Computed values

Crystal  Space group  Case  Theory  Remark  Result
near-interfacial H_i defect in an a-La2O3/a-SiO2 stack  -  site in a-SiO2 at 2.4 Å from interface no. 1, bound to 1 O in the +1 state and to 1 Si in the -1 state  HISS  one site in one model; a metastable level in HSE06; the same calculation in HSE06 missed its lab check  E(+1/0) − EV, with EV of amorphous La2O3 4.15 eV
amorphous SiO2 with a surface OH density of 4.1 nm⁻²  -  band of the O-H stretch of hydrogen-bonded OH bonded to Si (one mode per cell) at the reacting site before the step O-H* + O-HfBr3* → (O)2HfBr2* + HBr (earlier: HfBr4 binds at O-H and loses Br as HBr), computational cell 1.5 nm² in area  r2SCAN+rVV10  not checked against measurements; one small patch, and a learned potential made the glass  infrared intensity per cell for polarization perpendicular to the surface 22 km/mol
MoO2Cl adsorbed on Si-terminated Mo3Si(110) precovered with 11.8 O per nm²  -  1.35 nm² cell  rev-vdW-DF2  this method missed its lab check on clean surfaces; the surface itself rearranges; the layer rearranges into a higher form than its reference, and a lower one may exist; the layer has a lower arrangement that the search missed; the clean surface was searched harder than the layer  coverage-induced change in adsorption energy from the clean surface (positive if weaker) 0.52 eV
amorphous Ga-Zn oxide (Ga:Zn = 1:2)  -  O atom (bonded to 1 Ga and 2 Zn; 3.22 Å from the defect) at an O vacancy with one H 2.4 Å away (charge -1; as H on metal; the missing O was bonded to 1 Ga and 3 Zn; the metals nearest to the vacant site are Zn at 1.6 Å, Ga at 1.8 Å, Zn at 2.0 Å, Zn at 2.5 Å and Zn at 3.5 Å)  r2SCAN  such values missed their lab check; a learned potential made the glass; metals trap two of the electrons, and in HSE06 such forms are almost never as stable as charge +1  ¹⁷O NMR quadrupolar coupling parameter C_Q 5.83 MHz; quadrupole asymmetry parameter η 0.20
beta-silicon nitride  -  B–C defect pair (B_Si–C_N), N site surrounded by 3 Si atoms averaging 1.73 Å away, m_tot(q = 0) = 0 μB, m_tot(q = -1) = 1 μB  HISS  -  mass-weighted displacement ΔQ between charge states 0 and -1 3.31 amu^½ Å; largest atom displacement on changing charge state, 0/-1 0.55 Å
cobalt  Fm-3m, #225  Mn_Co-C_i pair, 108-site supercell, pair separation 3.06 Å, 3 common host neighbors, C coordinated by 6 Co  RPBE on rescaled r2SCAN geometries  not checked against measurements  binding energy (positive for attraction) 0.054 eV
wurtzite aluminum nitride  -  Li–Li defect pair (Li_Al–Li_Al), charge -1, spin 1/2, about C1 symmetry, nucleus: Al with 4 N at 1.86 to 1.95 Å, 1.95 Å from the atom with the most spin  DD-PBE0 on HSE06 geometries  the ground state is unsure  ²⁷Al nuclear quadrupole coupling constant (NQCC) 8.13 MHz; Voronoi spin population of the atom 0.006 electrons
Hf(NEtMe)4 adsorbed on bare bixbyite In2O3(111)  -  coverage 0.56 × 10¹⁴ cm⁻², molecular state  ωB97M-V//r2SCAN+rVV10  not checked against measurements  adsorption energy E_ads (negative = exothermic) -3.32 eV
non-crystalline In–Ga–Zn oxide with [In]:[Ga]:[Zn] = 10:1:1  -  In atom (bonded to 6 O; 2.89 Å from the defect) at interstitial H (charge -1; as a hydroxyl; nearest metals In at 2.6 Å, In at 2.6 Å, In at 2.8 Å, In at 2.9 Å and Zn at 2.9 Å)  LAK on r2SCAN geometries  such values missed their lab check, which had only other elements; a learned potential made the glass; metals trap two of the electrons, and in HSE06 such forms are almost never as stable as charge +1; includes a lasting rearrangement of the glass  quadrupole coupling constant C_Q of ¹¹⁵In 306 MHz
gaseous MoCpMe  -  name: (cyclopentadienyl)(methyl)molybdenum  G0W0@ωB97X-D3(BJ)//ωB97X-D3(BJ)  not checked against measurements  IE of occupied level 1, numbered from the top with degenerate levels merged 6.2 eV; IE of occupied level 2, numbered from the top with degenerate levels merged 6.8 eV; IE of occupied level 3, numbered from the top with degenerate levels merged 7.0 eV; IE of occupied level 4, numbered from the top with degenerate levels merged 7.2 eV; IE of occupied level 5, numbered from the top with degenerate levels merged 9.0 eV; IE of occupied level 6, numbered from the top with degenerate levels merged 9.4 eV
XeF2 adsorbed on hydroxylated wurtzite ZnO(0001), with 5.6 bridging OH per nm²  -  coverage 0.92 per nm², intact  r2SCAN+rVV10  the slab has an unscreened polarization field; at best metastable, as a reacted form is lower in r2SCAN+rVV10  E_def,surf 0.04 eV; adsorbate contribution to the deformation energy 0.02 eV; E_int between the deformed adsorbate and surface -0.56 eV; Ec^nl contribution to E_ads -0.21 eV; adsorption ΔZPE 0.01 eV; highest-frequency harmonic mode of the adsorbate 517 cm⁻¹
alpha-alumina  -  Al interstitial, charge +1, C3 symmetry, atom: the defect's Al, with 6 O and 2 Al as neighbours  r2SCAN  -  largest principal self-force constant with all other atoms frozen 35.4 eV/Å²; second-largest eigenvalue of the single-atom Hessian (all other atoms frozen) 9.88 eV/Å²; lowest eigenvalue of the single-atom Hessian (all other atoms frozen) 9.83 eV/Å²
an SnS-type monolayer of SiGeS2 (Si and S above, Ge and S below)  -  relaxed from a polar start  r2SCAN+rVV10  not checked against measurements; another form is lower than the polar one  lattice parameter (armchair) 4.694 Å; unit-cell length along the zig-zag direction 3.415 Å; vertical centre-to-centre distance between the highest and lowest atoms 2.56 Å; off-center displacement of the metal ions along the armchair axis 0.781 Å; electrostatic potential step ΔV (upper minus lower vacuum) -0.682 V
W diffusion along the Σ5 (001) twist grain boundary in bcc Mo  -  -  r2SCAN  this method missed its lab check  Arrhenius activation energy for diffusion along [310], including any point-defect formation term 2.60 eV; Arrhenius activation energy for diffusion along [-130], including any point-defect formation term 2.60 eV; change in diffusion activation energy from bulk to boundary (direction of lowest activation energy) -2.12 eV; lowest grain-boundary diffusion activation energy relative to bulk, including the segregation energy -2.09 eV
wet-etch step in which aqueous F⁻ breaks the W-O bond of the WO3 cluster model WO2(OH)-OWO2OH  -  extra explicit waters: 3, etchant: 1 M, path: new group binds to the metal first  PBE0-D3(BJ)/SMD//B3LYP-D4  this method missed its lab check; rough, as its top isn't a saddle; the metal has fewer neighbors than in many solids, so may react far more easily than its film; the metal may hold too few waters; ωB97M-V's barriers on metals are below measured ones; forms with a further bridge, which can be much lower, were left out  Gibbs free energy barrier at 25 °C (largest rise from the reactants or any preceding minimum) 45.4 kJ mol⁻¹; log10 of the pseudo-first-order Eyring rate constant per bond in s⁻¹ at 25 °C and 1 mol/L etchant 4.8
Sc(N(CH3)2)3 + Si2H6 → ScH(N(CH3)2)2 + CH3N(CH3)SiH2SiH3 (gas phase)  -  -  PW6B95-D3(BJ)//ωB97X-D3(BJ)  not checked against measurements  reaction enthalpy ΔHr (298 K) 60.4 kJ mol⁻¹